{"compound": "LaAgMgCa", "space_group": "F-43m", "method": "r²SCAN", "lowest zone-centre optic mode frequency (negative when imaginary) [cm^-1]": 65.82}
{"compound": "HfZrCo2Zn", "space_group": "Imm2", "system": "+0.75% uniaxial strain along [010]", "method": "HSE", "volume per atom [Å³/atom]": 15}
{"compound": "Zn2As3Br", "space_group": "C2/c", "method": "DFT-LDA", "CBM effective mass [mₑ]": 0.26}
{"compound": "Sc6SbAs2Se3", "space_group": "C2/m", "method": "r²SCAN", "density [g/cm^3]": 5.069, "average nearest-neighbor distance ⟨d_NN⟩ [Å]": 2.716, "lattice parameter a [Å]": 12.37, "b-axis lattice constant [Å]": 5.545, "cell parameter along the c axis [Å]": 7.829, "angle between the a and c axes of the conventional cell [°]": 108.3}
{"compound": "ordered Hf0.5Zr0.25Ti0.25N", "space_group": "Cmmm", "method": "GGA-PBEsol", "enthalpy of formation [eV atom⁻¹]": -2.0}
{"compound": "CuAgTi2", "space_group": "P4mm", "method": "DFT-LDA", "average DOS within approximately ±0.2 eV of the Fermi level [states/eV per atom]": 0.564, "mean carrier speed at the Fermi energy [10⁵ m/s]": 4.004}
{"compound": "ordered BCl1.5I1.5", "space_group": "Pm", "method": "r2SCAN+D3(BJ)", "remark": "without LO-TO splitting", "highest optical phonon frequency at Γ [cm^-1]": 919}
{"compound": "CuPt-ordered In0.5Al0.5P", "space_group": "R3m", "system": "at 1 GPa", "method": "r²SCAN", "dilatation ΔV/V [%]": -1.236}
{"compound": "ZrBaN2", "space_group": "P4/nmm", "method": "MS-B86bl", "volume per atom [Å³/atom]": 18}
{"compound": "Ac2NOBr", "space_group": "P3m1", "method": "r2SCAN+D3(BJ)-ATM", "average high-frequency dielectric constant": 4.668, "n_avg (long-wavelength limit, mean over directions)": 2.160}
{"compound": "Pd3PtNb2", "space_group": "Pmm2", "method": "PET-OMAD-S (machine-learned potential)", "volume per atom [Å³/atom]": 15}
{"compound": "PbSnTe2", "space_group": "P4/mmm", "method": "DFT-LDA", "remark": "doubtful: it includes the strain energy of another functional's geometry", "mixing enthalpy with respect to Fm-3m PbTe and Fm-3m SnTe [meV/atom]": 6.380}
{"compound": "Fr2ZnH4", "space_group": "I4/mmm", "method": "GGA-PBEsol", "enthalpy of formation [eV atom⁻¹]": -0.1}
{"compound": "TaSb2N3", "space_group": "P4/mmm", "method": "r²SCAN", "lowest zone-centre optic mode frequency (negative when imaginary) [cm^-1]": -188.9}
{"compound": "CdZnBeTe3", "space_group": "Cc", "method": "HSE", "m_h* (harmonic average over directions) [mₑ]": 0.331, "mixing enthalpy with respect to Cc BeCd2Te3 and Cc BeZn2Te3 [meV/atom]": 3.248}
{"compound": "Au2HPS4", "space_group": "P1", "system": "(001) biaxial strain, ε = +3%", "method": "r2SCAN+D3(BJ)", "ε(0)": 6}
{"compound": "Zn4Hg2Se4TeS", "space_group": "Cm", "method": "HSE", "volume per atom [Å³/atom]": 26}
{"compound": "ScSr2SbO6", "space_group": "R-3", "method": "LC-ωPBE", "computed direct band gap [eV]": 11.74, "c11 [GPa]": 179.3, "c12 [GPa]": 244.6, "c13 [GPa]": 95.75, "c33 [GPa]": 284.2, "c44 [GPa]": -61.06}
{"compound": "ordered Cs0.5Rb0.5NaCdO2", "space_group": "Cm", "method": "MACE-MPA-0 (machine-learned potential)", "Debye temperature (elastic) [K]": 191.0}
{"compound": "Ga2In2NSb3", "space_group": "P3m1", "method": "DFT-LDA", "computed electronic band gap [eV]": 0.0}
{"compound": "Ni2AlCo3", "space_group": "P3m1", "method": "PET-OMat-S (machine-learned potential)", "c44 [GPa]": 78.42, "Poisson's ratio (Voigt–Reuss–Hill average)": 0.282, "longitudinal wave velocity of the polycrystalline aggregate [km/s]": 5.986, "speed of sound (shear waves, polycrystal) [km/s]": 3.297, "Debye temperature (elastic) [K]": 487.9}
{"compound": "Zn2BN2Cl", "space_group": "C2/c", "method": "PBEsol0", "computed direct band gap [eV]": 5.399, "G_Hill [GPa]": 35.02, "VRH-averaged elastic modulus E [GPa]": 93.74, "Poisson's ratio (Voigt–Reuss–Hill average)": 0.338, "longitudinal wave velocity of the polycrystalline aggregate [km/s]": 5.879, "speed of sound (shear waves, polycrystal) [km/s]": 2.907}
{"compound": "ZnAl2SnBi4", "space_group": "I-42m", "method": "HSE", "volume per atom [Å³/atom]": 33}
{"compound": "Cd7HgSe8", "space_group": "P3m1", "system": "on the lattice of Cd7HgS8", "method": "HSE", "computed direct band gap [eV]": 1.391}
{"compound": "Au4TiMg", "space_group": "Cmmm", "method": "r2SCAN+SOC", "volume per atom [Å³/atom]": 17}
{"compound": "MnCa2I6", "space_group": "P-31m", "method": "r2SCAN+rVV10+SOC", "total magnetic moment per atom [μ_B/atom]": 0.6}
{"compound": "LiAuSrSi2", "space_group": "I-4m2", "method": "HSE", "remark": "without LO-TO splitting", "highest optical phonon frequency at Γ [cm^-1]": 400}
{"compound": "hexagonal lanthanum(III) oxide", "system": "shear strain of +3.6% between the [1-100] and [0001] directions", "method": "r²SCAN", "lowest zone-centre optic mode frequency (negative when imaginary) [cm^-1]": 101.8, "orientation-averaged phonon thermal conductivity at 300 K [W m⁻¹ K⁻¹]": 3.741, "κ_L perpendicular to c at 300 K [W m⁻¹ K⁻¹]": 3.787, "c-axis phonon thermal conductivity κ_ph at T = 300 K [W m⁻¹ K⁻¹]": 3.649, "mean κ_lat of the monoisotopic crystal at T = 300 K [W m⁻¹ K⁻¹]": 3.742}
{"compound": "AlB6N4P3", "space_group": "R3m", "method": "HSE", "volume per atom [Å³/atom]": 9}
{"compound": "ordered PbS1.5Se0.25Te0.25", "space_group": "R3m", "method": "PET-OMat-S (machine-learned potential)", "bulk modulus K [GPa]": 13}
{"compound": "In3TlK2Br6", "space_group": "C2", "method": "PET-OMat-S (machine-learned potential)", "volume per atom [Å³/atom]": 38}
{"compound": "Zn3Mg3Se5Te", "space_group": "P3m1", "method": "PET-OMAD-S (machine-learned potential)", "volume per atom [Å³/atom]": 25}